Simulation summary

We ran an optimally tuned hybrid (PBE-based, with a spin-orbit correction) on chalcopyrite ZnSnP2 (space group I-42d) and found that its theoretical smallest vertical gap minus fundamental gap at the optimally tuned hybrid level is 0.00 eV.

We ran an optimally tuned hybrid (PBE-based) on SO2F2 (space group P41212) and found that its theoretical smallest vertical gap minus fundamental gap at the optimally tuned hybrid level is 0.03 eV, its tuned short-range exact-exchange admixture is 42.9 % and its WF spread Ω for the orbital used to tune the hybrid is 1.88 Å².

We ran an optimally tuned hybrid (PBE-based, with a spin-orbit correction) on trigonal AlGeTe₃ (space group P3̄1m, no. 162) and found that its theoretical smallest vertical gap minus fundamental gap at the optimally tuned hybrid level is 0.05 eV.

When alpha-YSF is calculated with an optimally tuned hybrid (PBE-based, with a spin-orbit correction), the theoretical smallest vertical gap minus fundamental gap at the optimally tuned hybrid level is 0.00 eV.